Calculated properties

When C⁻ production from gas-phase CS by electron attachment with S atom loss is calculated with B2GP-PLYP-D3(BJ)//ωB97X-D3(BJ) (remark: not checked against measurements), the minimum energy thermochemically required for the reaction at 0 K is 5.99 eV.

We ran ωB97M-V//ωB97X-D3(BJ) on the gas-phase dissociative electron attachment e⁻ + GeBrI2 → GeBrI + I⁻ (remark: not checked against measurements) and found that its minimum energy thermochemically required for the reaction at 0 K is -2.06 eV.

We ran B2GP-PLYP-D3(BJ)//ωB97X-D3(BJ) on the gas-phase dissociative electron attachment e⁻ + RhCp(NMe3) → Rh(NMe3)⁻ + Cp (remark: not checked against measurements) and found that its minimum energy thermochemically required for the reaction at 0 K is 3.46 eV.

When the gas-phase dissociative ionization e⁻ + AlEt3 → AlEt2⁺ + C2H5 + 2 e⁻ is calculated with r2SCAN-D4//ωB97X-D3(BJ) (remark: not checked against measurements), the minimum energy thermochemically required for the reaction at 0 K is 9.11 eV.

When the gas-phase dissociative electron attachment e⁻ + SiPhCl2 → SiCl2⁻ + Ph is calculated with B2GP-PLYP-D3(BJ)//ωB97X-D3(BJ) (remark: not checked against measurements), the minimum energy thermochemically required for the reaction at 0 K is 1.41 eV.

We ran r2SCAN-D4//ωB97X-D3(BJ) on OH⁻ formation from Ge(OH)3 by gas-phase DEA with loss of neutral Ge(OH)2 (remark: not checked against measurements) and found that its minimum energy thermochemically required for the reaction at 0 K is 0.56 eV.

We ran B2GP-PLYP-D3(BJ)//ωB97X-D3(BJ) on dissociative electron attachment to gas-phase InF2Br yielding InF2⁻ + Br (remark: not checked against measurements) and found that its minimum energy thermochemically required for the reaction at 0 K is -0.10 eV.

When the gas-phase dissociative electron attachment e⁻ + InMe2(iPr) → InMe2⁻ + iPr is calculated with ωB97M-V//ωB97X-D3(BJ) (remark: not checked against measurements), the minimum energy thermochemically required for the reaction at 0 K is 1.06 eV.

We ran B2GP-PLYP-D3(BJ)//ωB97X-D3(BJ) on the gas-phase EI fragmentation pathway Rh(O)H2 + e⁻ → RhH2 + O⁺ + 2e⁻ (remark: not checked against measurements) and found that its minimum energy thermochemically required for the reaction at 0 K is 17.01 eV.

When the gas-phase dissociative electron attachment e⁻ + PCl2(OEt) → PCl2 + OEt⁻ is calculated with PBE0-D3(BJ)//ωB97X-D3(BJ) (remark: not checked against measurements), the minimum energy thermochemically required for the reaction at 0 K is 2.05 eV.

We ran PBE0-D3(BJ)//ωB97X-D3(BJ) on the gas-phase dissociative ionization e⁻ + MoH2F3 → MoH2F2⁺ (rearranged) + F + 2 e⁻ (remark: not checked against measurements) and found that its minimum energy thermochemically required for the reaction at 0 K is 13.28 eV.

We ran CCSD(T)//ωB97X-D3(BJ) on the gas-phase dissociative ionization e⁻ + NbOCl3 → NbCl3⁺ + O + 2 e⁻ (remark: not checked against measurements; some of this molecule's thresholds have a large triples correction) and found that its minimum energy thermochemically required for the reaction at 0 K is 15.64 eV.

When the gas-phase DEA reaction PH2(SH) + e⁻ → PH(SH) + H⁻ is calculated with ωB97M-V//ωB97X-D3(BJ) (remark: not checked against measurements), the minimum energy thermochemically required for the reaction at 0 K is 2.44 eV.

We ran CCSD(T)//ωB97X-D3(BJ) on La⁻ production from gas-phase LaH by electron attachment with H atom loss (remark: not checked against measurements; an atom's spin-orbit lowering may be too small) and found that its minimum energy thermochemically required for the reaction at 0 K is 2.22 eV.

When dissociative electron attachment to gas-phase SnClI yielding SnCl⁻ + I is calculated with B2GP-PLYP-D3(BJ)//ωB97X-D3(BJ) (remark: not checked against measurements), the minimum energy thermochemically required for the reaction at 0 K is 1.47 eV.

When the gas-phase dissociative ionization e⁻ + Zr(OiPr)3 → Zr(OiPr)2⁺ + OiPr + 2 e⁻ is calculated with B2GP-PLYP-D3(BJ)//ωB97X-D3(BJ) (remark: not checked against measurements), the minimum energy thermochemically required for the reaction at 0 K is 10.83 eV.

We ran B2GP-PLYP-D3(BJ)//ωB97X-D3(BJ) on the gas-phase DEA reaction COS + e⁻ → CO + S⁻ (remark: not checked against measurements) and found that its minimum energy thermochemically required for the reaction at 0 K is 1.21 eV.

When the gas-phase ion-pair formation e⁻ + Mo(EtCp)(CO)(NO) → Mo(EtCp)(NO)⁻ + CO⁺ + e⁻ is calculated with ωB97M-V//ωB97X-D3(BJ) (remark: not checked against measurements; the double hybrid and the other functionals disagree), the minimum energy thermochemically required for the reaction at 0 K is 14.85 eV.

When dissociative ionization of gas-phase RhI2 by electron impact to give RhI⁺ + I + 2e⁻ is calculated with ωB97M-V//ωB97X-D3(BJ) (remark: not checked against measurements; includes a large, rough spin-orbit shift; a ground state's spin is unsure), the minimum energy thermochemically required for the reaction at 0 K is 10.03 eV.

We ran ωB97M-V//ωB97X-D3(BJ) on the gas-phase dissociative ionization e⁻ + TeMe2 → TeMe + CH3⁺ + 2 e⁻ (remark: not checked against measurements) and found that its minimum energy thermochemically required for the reaction at 0 K is 11.92 eV.

We ran r2SCAN-D4//ωB97X-D3(BJ) on the gas-phase dissociative electron attachment e⁻ + BH(NEt2) → BH⁻ + NEt2 (remark: not checked against measurements) and found that its minimum energy thermochemically required for the reaction at 0 K is 4.36 eV.

We ran CCSD(T)//ωB97X-D3(BJ) on the gas-phase dissociative ionization e⁻ + GaCl3(CO) → GaCl2(CO)⁺ + Cl + 2 e⁻ (remark: not checked against measurements) and found that its minimum energy thermochemically required for the reaction at 0 K is 11.74 eV.

When dissociative ionization of gaseous AlCl2(NH3) by electron impact to give AlCl2 + NH3⁺ + 2 e⁻ is calculated with ωB97M-V//ωB97X-D3(BJ) (remark: not checked against measurements), the minimum energy thermochemically required for the reaction at 0 K is 11.24 eV.

We ran r2SCAN-D4//ωB97X-D3(BJ) on the gas-phase ion-pair formation e⁻ + SiMe2(NC4H8) → SiMe(NC4H8)⁺ + CH3⁻ + e⁻ (ligand: pyrrolidino) (remark: not checked against measurements) and found that its minimum energy thermochemically required for the reaction at 0 K is 9.40 eV.

When the gas-phase EI fragmentation pathway SiF3(NH3) + e⁻ → [SiF3]⁺ + NH3 + 2e⁻ is calculated with B2GP-PLYP-D3(BJ)//ωB97X-D3(BJ) (remark: not checked against measurements), the minimum energy thermochemically required for the reaction at 0 K is 9.51 eV.

We ran PBE0-D3(BJ)//ωB97X-D3(BJ) on the gas-phase dissociative electron attachment e⁻ + WF5(NH2) → WF4(NH2)⁻ + F (remark: not checked against measurements) and found that its minimum energy thermochemically required for the reaction at 0 K is 2.92 eV.

When the gas-phase dissociative ionization e⁻ + SnCpMe3 → SnCpMe2 + CH3⁺ + 2 e⁻ is calculated with ωB97M-V//ωB97X-D3(BJ) (remark: not checked against measurements), the minimum energy thermochemically required for the reaction at 0 K is 12.66 eV.

We ran B2GP-PLYP-D3(BJ)//ωB97X-D3(BJ) on the gas-phase EI fragmentation pathway PtCl2(CO)2 + e⁻ → [PtCl2(CO)]⁺ + CO + 2e⁻ (remark: not checked against measurements) and found that its minimum energy thermochemically required for the reaction at 0 K is 11.68 eV.

We ran PBE0-D3(BJ)//ωB97X-D3(BJ) on the gas-phase DEA reaction e⁻ + GaS → Ga + S⁻ (remark: not checked against measurements) and found that its minimum energy thermochemically required for the reaction at 0 K is 1.54 eV.

We ran PBE0-D3(BJ)//ωB97X-D3(BJ) on ion-pair production in the gas phase (e + GaH2(NiPr2) → GaH(NiPr2)⁺ + H⁻ + e) (remark: not checked against measurements) and found that its minimum energy thermochemically required for the reaction at 0 K is 8.59 eV.

We ran PBE0-D3(BJ)//ωB97X-D3(BJ) on the gas-phase dissociative ionization e⁻ + AlH2(NMe2) → AlH(NMe2) + H⁺ + 2 e⁻ (remark: not checked against measurements) and found that its minimum energy thermochemically required for the reaction at 0 K is 17.07 eV.

When ion-pair production in the gas phase (e + SnH2(AsH3) → SnH(AsH3)⁺ + H⁻ + e) is calculated with B2GP-PLYP-D3(BJ)//ωB97X-D3(BJ) (remark: not checked against measurements), the minimum energy thermochemically required for the reaction at 0 K is 8.45 eV.